Relaxed structures from a DFT study of interstitial Be at the Ga core of the 30° Shockley partial in GaAs (F-43m)

They can include metastable forms and reference structures, such as a clean host or a free molecule. Learned potentials proposed many of the starting structures, and made any amorphous part.

The defect in the dipole's cell (As288BeGa288, charge -2), relaxed in r2SCAN:
577
Lattice="21.4436 -19.6645 0.9696 20.3312 19.6645 -0.8532 0 0 16.0337" pbc="T T T"
As 12.499 9.397 -0.349
Ga 28.729 10.241 -0.293
As 17.193 6.126 -0.188
As 24.146 6.134 -0.172
Ga 19.511 6.94 -0.16
Ga 26.449 6.958 -0.23
As 19.491 9.395 -0.159
As 26.428 9.405 -0.218
Ga 14.829 10.214 -0.219
Ga 21.808 10.214 -0.159
As 14.854 12.677 -0.178
As 21.816 12.668 -0.113
Ga 17.188 13.486 -0.113
Ga 24.129 13.493 -0.145
As 24.163 15.945 -0.063
Ga 15.151 0.387 0.026
As 17.255 15.941 -0.021
Ga 19.584 16.778 -0.002
As 12.89 -0.439 0.055
Ga 12.951 -2.893 0.257
Ga 10.732 -6.252 0.465
Ga 31.576 -5.986 0.54
As 10.717 -3.847 0.47
As 31.518 -3.495 0.515
As 8.4 -6.994 0.6
Ga 6.136 -2.871 0.741
Ga 33.921 -2.794 0.915
As 6.214 -0.408 0.933
Ga 3.958 0.423 0.98
As 41.197 -0.422 1.114
Ga 38.916 0.414 1.169
As 4.226 2.879 1.212
As 34.155 -0.358 1.278
Ga 6.593 3.668 1.288
As 6.64 6.137 1.374
Ga 34.474 3.74 1.49
As 34.522 6.182 1.524
Ga 8.986 6.925 1.549
As 32.173 2.982 1.641
Ga 11.334 10.245 1.624
Be 29.897 -2.47 1.704
As 29.919 -0.288 1.693
As 11.412 2.792 1.669
As 13.686 6.115 1.717
Ga 29.907 7.004 1.654
As 29.893 9.439 1.686
Ga 13.725 3.652 1.781
Ga 27.655 3.71 1.806
As 27.612 6.16 1.768
Ga 16.01 6.937 1.801
Ga 22.987 6.943 1.838
As 16.001 9.397 1.794
As 22.962 9.395 1.84
Ga 18.325 10.212 1.844
Ga 25.271 10.214 1.799
As 25.268 12.661 1.842
As 9.511 -0.613 1.945
Ga 25.494 0.416 1.947
As 18.427 2.854 1.89
As 25.366 2.869 1.874
Ga 20.735 3.672 1.896
As 20.677 6.125 1.851
As 18.344 12.669 1.89
Ga 20.665 13.491 1.901
As 23.201 -0.414 2.014
Ga 11.699 0.356 2.038
Ga 18.569 0.403 2.031
As 20.718 15.946 1.989
Ga 23.036 16.782 1.965
As 16.283 -0.422 2.065
As 18.724 -16.786 2.206
Ga 21.04 -15.955 2.179
As 21.108 -13.498 2.249
Ga 21.098 -6.137 2.246
As 21.034 -3.685 2.173
As 28.026 -3.597 2.158
Ga 16.396 -2.873 2.191
Ga 23.341 -2.865 2.169
Ga 16.494 -12.672 2.304
Ga 23.431 -12.676 2.263
As 16.501 -10.222 2.325
As 23.457 -10.216 2.285
Ga 18.81 -9.406 2.283
Ga 25.784 -9.391 2.332
As 18.789 -6.955 2.262
As 25.786 -6.927 2.298
Ga 14.156 -6.152 2.329
Ga 28.108 -6.058 2.339
As 14.107 -3.704 2.267
Ga 32.094 0.611 2.269
Ga 11.881 -9.441 2.448
As 30.452 -10.257 2.48
As 11.868 -7.008 2.471
As 32.801 -6.939 2.544
Ga 9.555 -2.965 2.458
Ga 7.242 -6.186 2.625
As 7.255 -3.752 2.697
Ga 35.14 -6.146 2.791
As 35.193 -3.685 2.881
Ga 7.534 0.384 2.931
Ga 37.554 -2.891 2.959
As 2.821 -0.418 2.973
Ga 0.544 0.421 3.035
As 37.78 -0.435 3.159
Ga 35.499 0.368 3.243
As 7.785 2.831 3.297
As 35.61 2.852 3.444
Ga 33.377 6.991 3.548
Ga 30.923 -2.626 3.584
Ga 10.162 3.584 3.598
As 10.161 6.073 3.586
Ga 31.075 3.842 3.653
As 31.049 6.256 3.66
Ga 12.492 6.919 3.696
As 12.497 9.393 3.664
Ga 28.738 10.232 3.714
Ga 28.883 0.392 3.811
As 14.927 2.842 3.825
As 28.827 2.874 3.788
As 17.187 6.123 3.82
As 24.153 6.131 3.838
Ga 19.506 6.939 3.849
Ga 26.457 6.962 3.784
As 19.489 9.394 3.848
As 26.43 9.408 3.793
Ga 14.826 10.211 3.79
Ga 21.806 10.216 3.85
As 14.858 12.677 3.83
As 21.906 2.856 3.91
Ga 17.241 3.667 3.875
Ga 24.206 3.677 3.878
As 21.818 12.67 3.894
Ga 17.19 13.492 3.901
Ga 24.132 13.496 3.863
As 24.176 15.949 3.942
As 19.752 -0.417 4.037
As 26.606 -0.405 3.997
Ga 15.089 0.391 4.047
Ga 22.043 0.404 4.011
As 17.25 15.948 4.001
Ga 19.578 16.778 4.01
As 12.802 -0.444 4.101
As 22.182 -16.781 4.175
Ga 17.574 -15.965 4.226
Ga 24.518 -15.956 4.189
As 17.567 -3.691 4.197
As 24.545 -3.682 4.194
Ga 19.865 -2.869 4.164
Ga 26.867 -2.845 4.168
As 17.638 -13.507 4.291
As 24.586 -13.497 4.268
Ga 19.95 -12.683 4.261
Ga 26.923 -12.691 4.336
As 19.968 -10.227 4.284
As 26.953 -10.224 4.35
Ga 15.346 -9.409 4.339
Ga 22.285 -9.408 4.284
As 15.324 -6.963 4.324
As 22.271 -6.952 4.259
Ga 17.626 -6.141 4.265
Ga 24.591 -6.134 4.283
Ga 12.94 -2.892 4.269
As 13.047 -10.24 4.428
As 29.299 -6.925 4.398
Ga 29.286 -9.408 4.456
Ga 10.699 -6.171 4.477
As 10.662 -3.728 4.484
As 8.394 -6.993 4.608
Ga 31.69 -6.305 4.607
Ga 6.162 -2.893 4.744
Ga 32.217 0.575 4.776
As 6.308 -0.431 4.898
Ga 34.317 -2.862 5.029
Ga 4.027 0.416 4.966
As 32.109 -3.949 5.105
As 41.157 -0.421 5.14
Ga 38.87 0.413 5.211
As 4.237 2.875 5.214
As 34.374 -0.422 5.28
Ga 6.598 3.669 5.288
As 6.64 6.134 5.378
Ga 34.494 3.729 5.466
As 34.526 6.172 5.528
As 32.214 2.916 5.583
Ga 8.985 6.915 5.557
As 11.389 2.794 5.676
As 13.679 6.107 5.731
Ga 29.902 7.004 5.692
As 29.891 9.439 5.707
Ga 11.356 10.157 5.693
As 30.211 -0.462 5.807
Ga 13.716 3.641 5.794
Ga 27.663 3.682 5.784
As 27.614 6.139 5.775
Ga 16.004 6.93 5.811
Ga 22.986 6.942 5.843
As 16 9.39 5.802
As 22.959 9.394 5.848
Ga 25.269 10.212 5.809
As 18.428 2.855 5.897
As 25.366 2.861 5.885
Ga 20.735 3.672 5.905
As 20.676 6.125 5.858
Ga 18.325 10.208 5.851
As 18.349 12.664 5.897
As 25.264 12.659 5.853
Ga 20.669 13.492 5.909
As 16.298 -0.424 6.046
As 23.187 -0.421 6.038
Ga 18.581 0.404 6.022
Ga 25.474 0.407 5.999
As 20.725 15.947 5.995
Ga 23.042 16.786 5.968
Ga 11.584 0.36 6.077
As 18.712 -16.787 6.219
Ga 21.032 -15.957 6.19
As 21.041 -3.687 6.179
As 28.104 -3.666 6.246
Ga 16.397 -2.875 6.19
Ga 23.352 -2.871 6.174
As 21.102 -13.5 6.259
Ga 16.497 -12.675 6.309
Ga 23.426 -12.679 6.272
As 16.501 -10.225 6.334
As 23.453 -10.221 6.293
Ga 18.81 -9.408 6.292
Ga 25.781 -9.408 6.342
As 18.788 -6.956 6.271
As 25.781 -6.947 6.304
Ga 14.157 -6.156 6.331
Ga 21.098 -6.139 6.254
As 14.11 -3.708 6.267
Ga 11.88 -9.445 6.44
As 11.868 -7.012 6.444
Ga 28.113 -6.127 6.385
As 30.452 -10.272 6.494
Ga 7.238 -6.192 6.637
Ga 9.536 -2.972 6.551
Ga 30.45 -2.861 6.558
As 32.84 -7.061 6.659
As 7.239 -3.759 6.725
Ga 35.164 -6.187 6.824
As 35.333 -3.728 7.035
Ga 37.635 -2.883 7.041
As 9.568 -0.605 7.006
As 2.848 -0.414 6.953
Ga 0.57 0.42 7.021
Ga 7.392 0.396 6.963
As 37.71 -0.416 7.215
Ga 35.414 0.45 7.334
As 7.759 2.832 7.307
As 35.595 2.904 7.47
Ga 10.15 3.571 7.617
Ga 31.085 3.699 7.628
As 10.155 6.061 7.601
Ga 33.37 6.978 7.552
As 31.069 6.157 7.65
Ga 12.494 6.885 7.728
As 12.517 9.349 7.713
Ga 28.726 10.238 7.721
Ga 28.994 0.391 7.823
As 14.932 2.84 7.834
As 28.815 2.849 7.778
As 17.189 6.126 7.829
As 24.147 6.128 7.845
Ga 26.454 6.945 7.785
As 26.427 9.395 7.797
Ga 14.841 10.189 7.81
As 21.905 2.854 7.918
Ga 17.24 3.671 7.881
Ga 24.207 3.676 7.885
Ga 19.506 6.942 7.856
As 19.488 9.396 7.858
Ga 21.804 10.216 7.858
As 14.876 12.65 7.859
As 21.813 12.671 7.905
Ga 17.205 13.476 7.915
Ga 24.125 13.499 7.872
As 19.729 -0.419 8.05
As 26.686 -0.421 7.984
Ga 15.147 0.389 8.04
Ga 22.021 0.4 8.025
As 17.314 15.93 8.044
As 24.16 15.949 7.955
Ga 19.623 16.778 8.038
As 12.886 -0.44 8.071
As 22.187 -16.782 8.179
Ga 17.577 -15.958 8.243
Ga 24.523 -15.958 8.194
As 17.56 -3.691 8.203
As 24.542 -3.687 8.198
Ga 19.861 -2.87 8.168
Ga 26.866 -2.867 8.212
As 17.637 -13.501 8.303
As 24.587 -13.5 8.273
Ga 19.95 -12.682 8.271
Ga 26.925 -12.697 8.345
As 19.969 -10.227 8.293
Ga 15.338 -9.416 8.347
Ga 22.286 -9.409 8.293
As 15.315 -6.966 8.333
As 22.272 -6.954 8.266
Ga 17.618 -6.142 8.272
Ga 24.593 -6.141 8.29
Ga 12.946 -2.894 8.271
As 13.034 -10.242 8.434
As 26.952 -10.23 8.36
As 29.299 -6.942 8.424
Ga 29.288 -9.419 8.47
Ga 10.729 -6.254 8.481
As 10.713 -3.849 8.485
As 8.397 -6.997 8.616
Ga 31.636 -6.108 8.569
As 31.679 -3.618 8.597
Ga 6.133 -2.87 8.759
Ga 34.048 -2.808 8.95
As 6.213 -0.408 8.952
Ga 3.957 0.423 8.997
As 41.203 -0.421 9.136
Ga 38.922 0.417 9.193
As 4.224 2.879 9.229
As 34.173 -0.363 9.301
Ga 6.592 3.667 9.305
As 6.639 6.135 9.393
Ga 34.484 3.744 9.513
As 34.525 6.184 9.543
Ga 8.985 6.921 9.568
As 11.411 2.79 9.688
As 32.184 2.989 9.659
Ga 29.907 6.991 9.661
As 29.892 9.429 9.696
Ga 11.333 10.235 9.665
Ga 13.726 3.643 9.808
Ga 27.676 3.667 9.808
As 13.69 6.103 9.755
As 27.619 6.128 9.771
Ga 16.013 6.929 9.826
Ga 22.983 6.944 9.849
As 16.007 9.387 9.826
Ga 25.268 10.221 9.806
As 30.046 -0.419 9.908
As 18.423 2.854 9.904
As 25.374 2.856 9.887
Ga 20.729 3.673 9.908
As 20.673 6.126 9.864
As 22.96 9.396 9.853
Ga 18.33 10.207 9.868
As 18.35 12.663 9.92
As 25.267 12.665 9.854
Ga 20.669 13.49 9.926
As 9.509 -0.614 9.959
As 23.207 -0.419 10.028
Ga 18.563 0.402 10.042
Ga 25.505 0.403 9.979
As 20.734 15.943 10.03
Ga 23.046 16.784 9.994
As 16.278 -0.423 10.078
Ga 11.698 0.355 10.056
As 18.725 -16.785 10.227
Ga 21.04 -15.956 10.197
As 21.038 -3.686 10.182
Ga 16.391 -2.874 10.201
Ga 23.349 -2.87 10.178
As 21.105 -13.501 10.266
Ga 16.497 -12.67 10.321
Ga 23.428 -12.683 10.28
As 16.502 -10.222 10.341
As 23.45 -10.225 10.302
Ga 18.81 -9.406 10.299
Ga 25.776 -9.412 10.35
As 18.788 -6.955 10.276
As 25.767 -6.954 10.316
Ga 14.153 -6.155 10.344
Ga 21.097 -6.138 10.259
As 14.103 -3.706 10.279
As 28.046 -3.675 10.284
Ga 28.094 -6.132 10.395
Ga 30.363 -2.814 10.445
Ga 32.163 0.651 10.372
As 30.45 -10.262 10.505
Ga 11.879 -9.446 10.461
As 11.867 -7.012 10.485
Ga 9.554 -2.965 10.474
As 32.802 -6.951 10.608
Ga 7.242 -6.186 10.64
As 7.255 -3.752 10.714
Ga 35.143 -6.16 10.811
As 35.208 -3.701 10.93
Ga 7.535 0.385 10.949
Ga 37.562 -2.892 10.997
As 2.824 -0.416 10.994
Ga 0.547 0.422 11.057
As 37.783 -0.436 11.181
Ga 35.502 0.367 11.273
As 7.786 2.833 11.315
As 35.611 2.855 11.47
Ga 10.163 3.585 11.617
As 10.161 6.075 11.606
Ga 33.376 6.994 11.564
Ga 31.073 3.851 11.671
As 31.046 6.264 11.673
Ga 12.488 6.927 11.725
As 12.494 9.408 11.7
Ga 28.739 10.231 11.723
As 14.93 2.836 11.848
As 28.826 2.873 11.809
As 17.191 6.119 11.842
As 24.151 6.133 11.845
Ga 26.451 6.973 11.77
As 26.428 9.416 11.794
Ga 14.827 10.217 11.814
Ga 28.892 0.389 11.918
As 21.901 2.858 11.918
Ga 17.243 3.663 11.894
Ga 24.2 3.68 11.882
Ga 19.509 6.936 11.867
As 19.495 9.39 11.869
Ga 21.81 10.214 11.867
As 14.848 12.681 11.861
As 21.822 12.668 11.914
Ga 17.181 13.489 11.924
Ga 24.136 13.495 11.881
As 19.742 -0.418 12.045
As 26.608 -0.414 12.024
Ga 22.031 0.406 12.015
As 17.234 15.945 12.037
As 24.185 15.948 11.966
Ga 19.568 16.779 12.039
As 12.801 -0.445 12.118
Ga 15.09 0.387 12.065
As 22.183 -16.78 12.195
Ga 17.574 -15.963 12.248
Ga 24.519 -15.956 12.208
As 17.559 -3.693 12.206
As 24.514 -3.688 12.211
Ga 19.853 -2.869 12.168
Ga 26.829 -2.859 12.239
As 17.638 -13.505 12.31
As 24.586 -13.497 12.286
Ga 19.95 -12.684 12.278
As 19.965 -10.228 12.301
Ga 22.282 -9.411 12.301
As 15.322 -6.962 12.339
As 22.262 -6.956 12.275
Ga 17.624 -6.142 12.279
Ga 24.58 -6.141 12.3
Ga 12.94 -2.893 12.284
Ga 26.923 -12.69 12.355
As 13.046 -10.237 12.444
As 26.951 -10.223 12.369
Ga 15.346 -9.408 12.355
As 29.296 -6.929 12.428
Ga 29.285 -9.406 12.48
Ga 10.7 -6.171 12.492
As 10.663 -3.728 12.5
As 31.655 -3.578 12.49
As 8.396 -6.994 12.621
Ga 31.626 -6.063 12.563
Ga 6.169 -2.892 12.764
Ga 34.036 -2.844 12.927
As 6.311 -0.43 12.917
Ga 32.224 0.651 12.855
Ga 4.031 0.418 12.986
As 41.155 -0.42 13.16
Ga 38.868 0.413 13.231
As 4.24 2.878 13.233
As 34.351 -0.423 13.294
Ga 6.601 3.675 13.307
As 6.644 6.142 13.396
Ga 34.501 3.753 13.488
As 34.532 6.191 13.547
As 32.215 2.979 13.623
Ga 8.989 6.927 13.575
As 11.392 2.795 13.694
As 13.682 6.109 13.75
Ga 29.901 7.017 13.704
As 29.892 9.45 13.721
Ga 11.32 10.274 13.673
Ga 13.718 3.642 13.813
Ga 27.628 3.754 13.757
As 27.598 6.191 13.769
Ga 16.008 6.933 13.829
As 16.002 9.394 13.822
Ga 25.273 10.211 13.821
As 30.191 -0.327 13.902
As 18.431 2.853 13.914
As 25.353 2.874 13.889
Ga 20.738 3.67 13.92
As 20.68 6.123 13.874
Ga 22.99 6.941 13.856
As 22.964 9.392 13.864
Ga 18.327 10.208 13.87
As 18.348 12.664 13.915
As 25.268 12.656 13.869
Ga 20.668 13.49 13.927
As 23.161 -0.415 14.042
Ga 18.58 0.402 14.037
Ga 25.441 0.419 14.002
As 20.724 15.944 14.014
Ga 23.043 16.785 13.987
As 16.299 -0.426 14.064
Ga 11.587 0.36 14.095
As 18.712 -16.787 14.239
Ga 21.032 -15.957 14.209
As 21.008 -3.689 14.187
Ga 16.399 -2.876 14.206
Ga 23.303 -2.865 14.174
As 21.102 -13.5 14.276
Ga 16.502 -12.665 14.326
Ga 23.426 -12.678 14.289
As 23.451 -10.22 14.311
Ga 18.81 -9.405 14.309
As 18.784 -6.955 14.288
As 25.769 -6.942 14.322
Ga 14.159 -6.154 14.348
Ga 21.093 -6.14 14.271
As 14.111 -3.706 14.284
As 28.052 -3.639 14.279
As 16.503 -10.218 14.351
Ga 25.778 -9.403 14.359
Ga 28.092 -6.101 14.391
Ga 30.384 -2.756 14.382
As 30.449 -10.255 14.512
Ga 11.881 -9.439 14.456
As 11.87 -7.007 14.461
As 32.771 -6.903 14.626
Ga 9.542 -2.972 14.57
Ga 7.242 -6.194 14.653
As 7.246 -3.76 14.743
Ga 35.119 -6.142 14.828
As 35.144 -3.685 14.966
Ga 37.506 -2.878 15.017
As 9.572 -0.605 15.026
As 2.848 -0.414 14.97
Ga 0.57 0.421 15.037
Ga 7.397 0.398 14.98
As 37.694 -0.417 15.226
Ga 35.4 0.443 15.343
As 7.763 2.835 15.324
As 35.59 2.901 15.485
Ga 10.153 3.576 15.632
As 10.156 6.069 15.615
Ga 33.375 6.995 15.57
Ga 31.075 3.744 15.658
As 31.07 6.193 15.674
Ga 12.486 6.92 15.723
Ga 28.898 0.612 15.772
As 28.761 3.014 15.764
As 14.937 2.839 15.851
As 21.905 2.856 15.935
Ga 17.245 3.67 15.899
Ga 24.205 3.683 15.899
As 26.652 -0.38 15.972
Ga 22.015 0.403 16.042
As 19.725 -0.418 16.068
As 22.189 -16.781 16.197
Ga 24.525 -15.956 16.211
As 17.558 -3.69 16.224
As 24.473 -3.678 16.193
Ga 19.856 -2.869 16.189
Ga 26.767 -2.841 16.201
Ga 17.572 -15.958 16.26
As 17.636 -13.501 16.319
As 24.588 -13.497 16.291
Ga 19.949 -12.682 16.288
As 19.968 -10.227 16.31
Ga 22.284 -9.407 16.311
As 22.267 -6.953 16.284
Ga 17.619 -6.14 16.292
Ga 24.585 -6.13 16.308
Ga 26.925 -12.691 16.362
As 26.95 -10.223 16.377
Ga 15.341 -9.409 16.365
As 15.316 -6.961 16.351
As 29.285 -6.926 16.423
As 13.037 -10.229 16.452
Ga 29.283 -9.403 16.485
